Calculated properties

formula	case	method	remark	result
a-SiO₂ (4.1 OH/nm²)	reaction O-[C3H9Si]* + TiBr4 → O-TiBr3* + [C3H9Si]Br at a full inhibitor layer of (dimethylamino)trimethylsilane (bound by SiMe3(NMe2) + H* → SiC3H9* + C2H7N; 2.8 per nm²), less one molecule per cell,, 1.45 nm² cell	r²SCAN+rVV10	one patch of a glass that a learned potential made; the slab has a lower form	q_Bader of the reacting O atom at the transition state -1.55 e; q_Bader of the reacting Si atom at the transition state 2.82 e; q_Bader of the reacting Ti atom at the transition state 2.04 e; q_Bader of the reacting Br atom at the transition state -0.54 e
clean TiN (100) facet	reaction Ru(cymene)(chd) → Ru(cymene)* + chd* (Ru(cymene)(chd) = (1,3-cyclohexadiene)(p-cymene)ruthenium) at a full inhibitor layer of aniline (bound by aniline → C6H6N* + ½ H2; 4.5 per nm²), less one molecule per cell,, 1.78 nm² cell, gas at 10 Pa	transition-state theory on r²SCAN+rVV10	not checked against measurements; a structure isn't fully relaxed; from a constrained structure, not a true saddle; its electronic state is in doubt; the inhibitors move aside, over an unknown barrier; with estimated vibrations	log10 A (s⁻¹), reaction from the adsorbed state, 250 °C 12.6; log10[k(250 °C)/s⁻¹] for the adsorbed precursor state reacting -41.3
(0001) surface of wurtzite CoO bearing 5.7 bridging OH groups per square nanometre, representing cobalt native oxide	reaction Ru(acac)2(CO)2 → RuC12H14O6* (in which the surface's O-H bond parts; Ru(acac)2(CO)2 = bis(acetylacetonato)dicarbonylruthenium), 1.40 nm² cell, gas at 10 Pa	transition-state theory on HSE06-D3(BJ)//r²SCAN+rVV10	r2SCAN+rVV10 missed its lab check on sticking probabilities; a lower, reacted state exists	activation energy for reaction out of the adsorbed state from the Arrhenius equation at 250 °C 1.01 eV; log10[k(250 °C)/s⁻¹] for the adsorbed precursor state reacting 2.1; log10(k_−1/s⁻¹) for the reverse step at 250 °C -1.8; log₁₀ of the forward reaction rate per surface site (s⁻¹) at 250 °C, back reaction ignored -3.6
Si(100)-(2×1) with two H per dimer, one on each dimer atom	reaction Si-H* + Mo(NtBu)2(NMe2)2 → Si-Mo(NtBu)2(NMe2)* + HNMe2 (Mo(NtBu)2(NMe2)2 = bis(tert-butylimido)bis(dimethylamido)molybdenum), 2.36 nm² cell, gas at 10 Pa	transition-state theory on r²SCAN+rVV10	this method missed its lab check on sticking probabilities; a higher saddle may lie on the way	log10 of the net turnover frequency in s⁻¹ at 150 °C, neglecting competing reactions -1.6; log10 of the net turnover frequency in s⁻¹ at 250 °C, neglecting competing reactions -1.8; log10 of the net turnover frequency in s⁻¹ at 350 °C, neglecting competing reactions -1.9; log10 of the net turnover frequency in s⁻¹ at 450 °C, neglecting competing reactions -1.9
Ge(100)-(2×1) with two H per dimer, one on each dimer atom	reaction Ge-H* + SiCl4 → Ge-SiCl3* + HCl, 1.28 nm² cell	ωB97M-V//r²SCAN+rVV10	not checked against measurements	adsorbed-product state energy with respect to the isolated reactants 0.04 eV; ΔE_rxn (separated reactants → separated products) 0.22 eV; ΔE_des (gaseous product) 0.18 eV
chlorinated monoclinic HfO2(-111), with 2.3 terminal Cl and 6.9 bridging Cl per nm²	tetrakis(dimethylamido)hafnium adsorbed, 1.31 nm² cell	optB88-vdW//r²SCAN+rVV10	not checked against measurements; includes the strain of a crowded layer	E_ads of the molecule (negative = bound) -0.94 eV
W(110) (clean surface)	reaction MoO2(acac)2 → MoO(acac)2* + O* (MoO2(acac)2 = bis(acetylacetonato)dioxomolybdenum) at a full inhibitor layer of butanethiol (bound by BuSH → C4H9S* + ½ H2; 6.1 per nm²), 1.48 nm² cell, gas at 10 Pa	transition-state theory on rev-vdW-DF2//r²SCAN+rVV10	not checked against measurements; from a constrained structure, not a true saddle; the final products' energy is unknown; with estimated vibrations	log10 of the net turnover frequency in s⁻¹ at 150 °C, neglecting competing reactions -72.6; log10 of the net turnover frequency in s⁻¹ at 250 °C, neglecting competing reactions -59.8; log10 of the net turnover frequency in s⁻¹ at 350 °C, neglecting competing reactions -51.1
amorphous WO3 with 4.1 OH per nm² (a model of tungsten's native oxide)	reaction O-H* + MoCl5 → O-MoCl4* + HCl at a full inhibitor layer of ethanol (bound by EtOH + OH* → C2H5O* + H2O; 3.4 per nm²), less one molecule per cell,, 1.46 nm² cell	r²SCAN+rVV10	not checked against measurements; a lower path may exist; from a constrained structure, not a true saddle; one patch of a glass that a learned potential made; the products lie above the transition state	energy of the transition state with respect to the separated reactants 0.03 eV; ΔETS = ETS(with inhibitor) − ETS(without inhibitor), best site on each surface 0.24 eV
amorphous InGaZnO4 with 6.9 OH per nm²	reaction Hf(OtBu)4 → Hf(OtBu)3* + OtBu* (with one of the surface's OH pulled off it and onto the Hf in the product's settled form; Hf(OtBu)4 = tetrakis(tert-butoxo)hafnium), 2.33 nm² cell	rev-vdW-DF2//r²SCAN+rVV10	r2SCAN+rVV10 missed its lab check on barriers; a lower path may exist; includes a rearrangement of the surface; one patch of a glass that a learned potential made; the adsorbed molecule has a nearly broken bond; the slab has a lower form	energy barrier with respect to the adsorbed state 1.43 eV
a-MoO₃ with 4.1 OH/nm² (Mo native oxide model)	reaction O-H* + MoO2Cl2 → O-MoO2Cl* + HCl at a full inhibitor layer of pyridine (bound by pyridine → C5H4N* + H*; 2.0 per nm²), 1.46 nm² cell	HSE06-D3(BJ)//r²SCAN+rVV10	not checked against measurements; one patch of a glass that a learned potential made	adsorbed-product state energy with respect to the isolated reactants -0.75 eV
Cu(111) (clean surface)	reaction Ru(acac)3 → C15H20O6Ru* + H* (by C-H scission; Ru(acac)3 = tris(acetylacetonato)ruthenium), 1.48 nm² cell	RPBE//r²SCAN+rVV10	not checked against measurements	adsorbed-product state energy with respect to the isolated reactants 2.49 eV
amorphous Al2O3 with 7.2 F per nm²	reaction HfCl4 → HfCl3* + Cl*, 1.11 nm² cell, gas at 10 Pa	transition-state theory on rev-vdW-DF2//r²SCAN+rVV10	this method missed its lab check on sticking probabilities; an unconfirmed saddle; one patch of a glass that a learned potential made; the slab has a lower form; with estimated vibrations	log10(k_−1/s⁻¹) for the reverse step at 250 °C 8.7
Ru(0001) (clean surface)	reaction HfCl4 → HfCl4* (between the inhibitors) at a full inhibitor layer of butyltrihydroxysilane (bound by Si(nBu)(OH)3 → SiC4H11O3* + ½ H2; 5.1 per nm²), less one molecule per cell,, 1.57 nm² cell, gas at 10 Pa	transition-state theory on optB88-vdW//r²SCAN+rVV10	not checked against measurements; from a constrained structure, not a true saddle; the reference layer relaxed to a lower form; the top may be a constrained point on the way into the layer; with estimated vibrations	activation energy for reaction out of the adsorbed state from the Arrhenius equation at 250 °C 0.91 eV; log10[k(250 °C)/s⁻¹] for the adsorbed precursor state reacting 3.6; log10(k_−1/s⁻¹) for the reverse step at 250 °C -7.0; log10 of the reaction probability at 250 °C -8.4
amorphous TiO₂ with adsorbed O-Ru(EtCp)* (OH density 4.1 per nm²) from the reaction of Ru(EtCp)(NC4H4) with O-H* that releases pyrrole (C4H4NH)	reaction Ru(EtCp)* + H2 → RuH* + EtCpH, 1.46 nm² cell	HSE06-D3(BJ)//r²SCAN+rVV10	not checked against measurements; from a constrained structure, not a true saddle; one patch of a glass that a learned potential made	energy barrier with respect to the adsorbed state 1.74 eV; energy of the transition state with respect to the separated reactants 1.45 eV
Mo(110) (clean surface)	reaction MoCl5 → MoCl4* + Cl* at a full inhibitor layer of phenylphosphonic acid (bound by PhPO3H2 → PC6H6O3* + ½ H2; 2.0 per nm²), less one molecule per cell,, 1.54 nm² cell, gas at 10 Pa	transition-state theory on optB88-vdW//r²SCAN+rVV10	not checked against measurements; the product can fall back, so it assumes a further step that takes 1 s; with estimated vibrations	log10 of the net turnover frequency in s⁻¹ at 250 °C, neglecting competing reactions -0.7; log10 of the net turnover frequency in s⁻¹ at 400 °C, neglecting competing reactions -0.5; log10 of the net turnover frequency in s⁻¹ at 550 °C, neglecting competing reactions -0.4
Ru(0001) surface covered by disordered RuO₂ with 3.8 OH/nm² (Ru native-oxide model)	reaction AlMe3 → C3H8Al* + H* (by C-H scission; AlMe3 = trimethylaluminium), 1.57 nm² cell	rev-vdW-DF2//r²SCAN+rVV10	r2SCAN+rVV10 missed its lab check on barriers; a structure isn't fully relaxed; its electronic state is in doubt; one patch of a glass that a learned potential made; other bonds change too; the reference surface relaxed to a lower form	energy of the transition state with respect to the separated reactants -0.89 eV; largest barrier from a minimum on the path itself 1.68 eV
bare Rh(111)	tricarbonyl(trimethylenemethane)ruthenium adsorbed, 0.99 nm² cell	r²SCAN+rVV10	r2SCAN+rVV10's magnetism here may be an artefact	change in surface dipole moment per simulation cell upon adsorption (positive when its positive end faces outward) 0.28 e Å; work function change ΔΦ on adsorption -0.53 eV; ΔE_ZPE of adsorption 0.02 eV; entropy of adsorption in the harmonic approximation at 250 °C and 1 bar -217 J/(mol K)
hydrogen-passivated Si₀.₅Ge₀.₅(100)-(2×1) surface with a single H on every dimer atom	reaction Si-H* + B2H6 → Si-B2H5* + H2, 1.22 nm² cell, gas at 10 Pa	transition-state theory on r²SCAN+rVV10	this method missed its lab check on sticking probabilities; an approximate top, which may be no true saddle; one random arrangement of the alloy; with estimated vibrations	log10 of the net turnover frequency in s⁻¹ at 150 °C, neglecting competing reactions -15.0; log10 of the net turnover frequency in s⁻¹ at 250 °C, neglecting competing reactions -11.7; log10 of the net turnover frequency in s⁻¹ at 350 °C, neglecting competing reactions -9.5; log10 of the net turnover frequency in s⁻¹ at 450 °C, neglecting competing reactions -7.8
Cu₂O(100) with 5.6 bridging OH per 100 Å² (model for the native oxide on copper)	reaction Ru(cymene)(chd) → C16H21Ru* + H* (by C-H scission, and then H2O leaves to the gas, taking the surface's OH with it; Ru(cymene)(chd) = (1,3-cyclohexadiene)(p-cymene)ruthenium), 1.43 nm² cell	r²SCAN+rVV10	-	dTS(H–O) of the bond formed in the reaction 1.26 Å; dTS(C–Cu) of the bond formed in the reaction 1.94 Å; dTS(C–H) of the bond cleaved in the reaction 1.42 Å; lower bound on the imaginary frequency of the transition state 1107 cm^-1; ZPE(TS) − ZPE(separated reactants) -0.17 eV
hydroxylated m-ZrO₂(1̄11) with 4.5 bridging OH/nm²	reaction MoO2(acac)2 → MoO2(acac)* + acac* (MoO2(acac)2 = bis(acetylacetonato)dioxomolybdenum), 1.33 nm² cell	r²SCAN+rVV10	this method missed its lab check on barriers; a lower path may exist; includes a rearrangement of the surface; the saddle may be that of another motion	energy barrier with respect to the adsorbed state 1.03 eV
Co(0001) (clean surface)	reaction HfCp2Cl2 → C10H9Cl2Hf* + H* (by C-H scission; HfCp2Cl2 = dichlorobis(cyclopentadienyl)hafnium), 0.84 nm² cell, gas at 10 Pa	transition-state theory on optB88-vdW//r²SCAN+rVV10	r2SCAN+rVV10 missed its lab check on sticking probabilities; with estimated vibrations	log10(k_−1/s⁻¹) for the reverse step at 250 °C 3.9; log10 of the reaction probability at 250 °C 0.0
AlN(0001) terminated by 75% Al-NH₂ and 25% Al-NH₃, following the surface step N-H(s) + MoO₂Br₂ → N-MoO₂Br(s) + HBr	H2 adsorbed, 1.00 nm² cell	transition-state theory on r²SCAN+rVV10	not checked against measurements; the polar slab has an unscreened field; the precursor's own reaction is doubtful	lg(A/s⁻¹) for desorption of the undissociated molecule, T = 250 °C 12.6; log10 of the molecular desorption rate constant in s⁻¹ at 150 °C 12.7; log10 of the molecular desorption rate constant in s⁻¹ at 250 °C 12.7; log10 of the molecular desorption rate constant in s⁻¹ at 350 °C 12.7; log10 of the molecular desorption rate constant in s⁻¹ at 450 °C 12.7
a-Si₃N₄ with 4.3 NH₂/nm² and 4.3 NH/nm²	reaction N-H* + MoCp2H2 → N-MoH(C5H5)2* + H2 (MoCp2H2 = bis(cyclopentadienyl)dihydridomolybdenum) at a full inhibitor layer of acetic acid (bound by AcOH + NH2* → C2H3O2* + NH3; 4.3 per nm²), less one molecule per cell,, 1.16 nm² cell	r²SCAN+rVV10	not checked against measurements; a structure isn't fully relaxed; from a constrained structure, not a true saddle; its edge-sharing tetrahedra may be unusually reactive; one patch of a glass that a learned potential made; the slab has a lower form	energy of the transition state with respect to the separated reactants 2.52 eV; energy barrier with respect to the adsorbed state 3.39 eV; ΔETS = ETS(with inhibitor) − ETS(without inhibitor), best site on each surface 0.69 eV